DFT results

Calculations on SiMe3(NMe2) adsorbed on aminated monoclinic HfO2(001), with 3.8 bridging NH2 and 3.8 bridging OH per nm² (coverage 0.95 per nm², intact) with HSE06-D3//r2SCAN+rVV10 (remark: not checked against measurements; the surface is metastable, as it has a lower form) yield an adsorption energy (negative if bound) of -0.86 eV.

Calculations on acetylacetone (enol) adsorbed on bare Si(100), with buckled dimers (p(2×2)) (molecular adsorbate, areal density 0.85 nm⁻²) with rev-vdW-DF2//r2SCAN+rVV10 (remark: the same calculation in r2SCAN+rVV10 missed its lab check; at best metastable, as a reacted form is lower in r2SCAN+rVV10) yield an adsorption energy (negative if bound) of -2.24 eV.

With HSE06-D3//r2SCAN+rVV10, we obtain for the CF3COOH/α-Al2O3(0001) adsorption system, bare surface (molecular adsorbate, areal density 0.73 nm⁻²) (remark: not checked against measurements; at best metastable, as a reacted form is lower in r2SCAN+rVV10; a bond of the surface opens) an adsorption energy (negative if bound) of -1.28 eV.

With r2SCAN+rVV10, we obtain for HNMe2 adsorbed on bare NiAl(110) (coverage 1.08 per nm², intact) (remark: this method missed its lab check) an adsorption energy (negative if bound) of -1.21 eV.

With r2SCAN+rVV10, we obtain for Sn(NMe2)4 adsorbed on α-cristobalite SiO2(101) with 2.4 OSiMe3 and 2.4 OH per nm² (molecular adsorbate, areal density 0.61 nm⁻²) (remark: not checked against measurements; one of several forms of this termination; at best metastable, as a reacted form is lower in r2SCAN+rVV10) an adsorption energy (negative if bound) of -0.85 eV.

Calculations on Ru(acac)2(CO)2 adsorbed on Ru(10-15) (acac: acetylacetonate) with RPBE//rev-vdW-DF2 (remark: the same calculation in rev-vdW-DF2 missed its lab check; some starts fell apart, so it may be short-lived) yield an adsorption energy (negative if bound) of 0.25 eV and a formation energy (against Ru(s), CH4(g), H2O(g) and H2(g)) of 16.71 eV.

Calculations on N2O(ads) on surface-fluorinated wurtzite-structure ZnO(10-10) with 11.9 F per 100 Å² (molecular adsorbate, areal density 0.75 nm⁻²) with rev-vdW-DF2//r2SCAN+rVV10 (remark: not checked against measurements; the surface is metastable, as it has a lower form) yield an adsorption energy (negative if bound) of -0.21 eV.

With RPBE//rev-vdW-DF2, we obtain for H2 adsorbed on Mo(110) with a precoverage of 1.1 C6H6 nm⁻² (cell cross-section 1.75 nm^2) (remark: the same calculation in rev-vdW-DF2 missed its lab check on clean surfaces) an adsorption energy (negative if bound) of -0.19 eV.

Calculations on (benzene)(1,3-cyclohexadiene)ruthenium adsorbed on β-Si3N4(0001) with 6.0 F and 6.0 NH per nm² (molecular adsorbate, areal density 0.67 nm⁻²) with RPBE-D3//r2SCAN+rVV10 (remark: not checked against measurements) yield an adsorption energy (negative if bound) of -0.61 eV.